{"formula": "Ni7Sr2P4", "sg": "Pmn2_1, #31", "xc": "r2SCAN", "density of states at the Fermi level [per eV per atom]": 0.59}
{"formula": "ZnCo2La", "sg": "R-3m, #166", "xc": "r2SCAN", "density of states at the Fermi level [per eV per atom]": 0.58}
{"formula": "Ni16Zr3Tb5As12", "sg": "P-62m, #189", "xc": "r2SCAN", "density of states at the Fermi level [per eV per atom]": 0.50}
{"formula": "FeSc3B7", "sg": "Cmcm, #63", "xc": "r2SCAN", "density of states at the Fermi level [per eV per atom]": 0.24}
{"formula": "NiMg2P", "sg": "Amm2, #38", "xc": "r2SCAN", "density of states at the Fermi level [per eV per atom]": 0.40}
{"formula": "Mg8Zn", "sg": "I4/mmm", "xc": "r2SCAN", "density of states at the Fermi level [per eV per atom]": 0.40}
{"formula": "LaAsTe", "sg": "P4/nmm, #129", "xc": "r2SCAN+rVV10", "density of states at the Fermi level [per eV per atom]": 0.28}
{"formula": "Pd6Mg2B", "sg": "P4/mmm, #123", "xc": "r2SCAN", "density of states at the Fermi level [per eV per atom]": 0.30}
{"formula": "SnAgPtRh", "sg": "F-43m, #216", "xc": "r2SCAN", "density of states at the Fermi level [per eV per atom]": 0.64}
{"formula": "Ca5InGa2", "sg": "I4/mcm", "xc": "r2SCAN", "density of states at the Fermi level [per eV per atom]": 0.55}
{"formula": "Ru2MnV", "sg": "P4/mmm, #123", "xc": "r2SCAN", "density of states at the Fermi level [per eV per atom]": 0.49}
{"formula": "Ga2Mg3Ba2", "sg": "C2/m, #12", "xc": "r2SCAN", "density of states at the Fermi level [per eV per atom]": 0.50}
{"formula": "Sc6MgNi2", "sg": "Immm", "xc": "r2SCAN", "density of states at the Fermi level [per eV per atom]": 1.23}
{"formula": "Ir2MnTi", "sg": "Fm-3m, #225", "xc": "r2SCAN", "density of states at the Fermi level [per eV per atom]": 0.12}
{"formula": "Ir8Rh2Co", "sg": "C2/m, #12", "xc": "r2SCAN", "density of states at the Fermi level [per eV per atom]": 0.97}
{"formula": "Ir3NiBa2O12", "sg": "C2/m, #12", "xc": "r2SCAN+U", "density of states at the Fermi level [per eV per atom]": 0.46}